First-principles data

With r²SCAN, we obtain for defect wurtzite C2HN3 an energy separation between the two highest valence bands of 0.13 eV. Calculations on hexagonal WMo2Te6 (P-6m2, #187) with r2SCAN+rVV10 yield a m_h (∥ ab) of 0.80 m₀ and an effective mass of holes in the c direction of 45 m₀. With r²SCAN, we obtain for Ti2CrAl (P4/mmm) a Ti 3d orbital occupancy per atom of 2.9, a band center ε_3d − E_F of occupied Ti states of -1.59 eV, a Cr 3d orbital occupancy per atom of 5.2, a band center ε_3d − E_F of occupied Cr states of -1.41 eV, an Al 3p orbital occupancy per atom of 2.5 and a band center ε_3p − E_F of occupied Al states of -2.68 eV. With r²SCAN, we obtain for ThNi2B2C (I4/mmm) an incompressibility of 202 GPa. Calculations on hexagonal Ta3AsSe3 (P6_3/m, #176) with r²SCAN yield an ε″ (interband, 3 eV) of 8.9 and an ε″ (interband, 5 eV) of 10. With r²SCAN, we obtain for tetragonal NbPt12Ga3 (P4/mmm, #123) a formation enthalpy of -0.55 eV per atom. Calculations on cubic TaNi4Pt (F-43m, #216) with r²SCAN yield a volume of 12.1 Å³ per atom. With r²SCAN, we obtain for monoclinic Ca2YVO6 (P2_1/c, #14) a NN V–O separation of 1.87 Å, a NN Y–O separation of 2.22 Å and a NN Ca–O separation of 2.33 Å. Calculations on monoclinic Zr3Ni4Al2 (C2/m, #12) with r²SCAN yield a ⟨V_Bader⟩(Zr) of 14.9 Å^3, a ⟨V_Bader⟩(Ni) of 19.3 Å^3 and a ⟨V_Bader⟩(Al) of 9.2 Å^3. With r²SCAN, we obtain for orthorhombic Sc2Mo3O12 an electron effective mass along b of 1.1 m₀, a c-axis electron effective mass of 1.1 m₀ and a m_e* along a of 20 m₀. With r²SCAN, we obtain for tetragonal MgNb2Pd9 (P4/mmm, #123) a colour parameter L* of 84, an a* of -1, a colour coordinate b* of 4 and a C* of 4. With r²SCAN, we obtain for FePd3 (P63/mmc) (remark: metallic, and in good metals electrons carry most of the heat) a K/μ of 3.79, a longitudinal elastic wave velocity (v_l) of 4.81 km/s, a shear wave velocity of 2.12 km/s, a mean sound speed of 2.40 km/s, a Debye temperature T_D of 293 K and a minimum lattice thermal conductivity κ_min of 0.85 W m⁻¹ K⁻¹. With r²SCAN, we obtain for orthorhombic Sr2GaSn3 (Pmm2, #25) an ε″ (interband, 3 eV) of 11 and an ε″ (interband, 5 eV) of 6.0. With r2SCAN+U, we obtain for Ba2FeSnO6 (Fm-3m) a formation enthalpy of -2.32 eV per atom. With r²SCAN, we obtain for monoclinic Ti5TaNb2 (Cm, #8) an ε″ (interband, 3 eV) of 19 and an ε″ (interband, 5 eV) of 9.4. Calculations on rhombohedral Rb3Ac3NpSe8 (R-3m, #166) with r2SCAN+rVV10 yield a total magnetic moment per atom of 0.00 μ_B/atom. Calculations on tetragonal Cu2Ag (I4/mmm, #139) with r²SCAN yield a ⟨V_Bader⟩(Cu) of 11.7 Å^3 and a ⟨V_Bader⟩(Ag) of 16.8 Å^3. Calculations on tetragonal HfMn4Al8 (I4/mmm, #139) with r²SCAN yield a NN Mn–Al separation of 2.53 Å and a NN Hf–Al separation of 2.92 Å. With r²SCAN, we obtain for tetragonal Mg2Ni5GaB2 (P4/mbm, #127) an absorption cross section per unit volume of a small sphere in water from 400 to 700 nm of 22 μm²/μm³ and an absorption cross section per unit volume of a small sphere in water from 700 to 1350 nm of 5.7 μm²/μm³. With r2SCAN shifted to the HSE06 gap, we obtain for rhombohedral Na3PSe3S (R3c, #161) a n_⊥c (λ = 589 nm) of 2.30 and an index of refraction along c at a wavelength of 589 nm of 2.23. Calculations on monoclinic Y4Ru2In5 (P2/m, #10) with r²SCAN yield a DOS at E_F of 0.66 per eV per atom. Calculations on tetragonal CaPd5Bi2 (I4/mmm, #139) with r²SCAN yield an optical reflectivity R at 450 nm of 53 %, an optical reflectivity R at 550 nm of 60 %, an optical reflectivity R at 633 nm of 64 % and an optical reflectivity R at 650 nm of 63 %. With HSE, we obtain for monoclinic MnCr(PO4)2 (P2_1/m, #11) a magnitude of the largest Mn magnetic moment within atomic spheres of 3.26 Bohr magnetons and a magnitude of the largest Cr magnetic moment within atomic spheres of 2.43 Bohr magnetons. Calculations on monoclinic RbHg2S2Br (P2_1/m, #11) with r2SCAN+rVV10 yield a NN Hg–S separation of 2.35 Å, a NN Rb–S separation of 3.31 Å and a NN Rb–Br separation of 3.36 Å.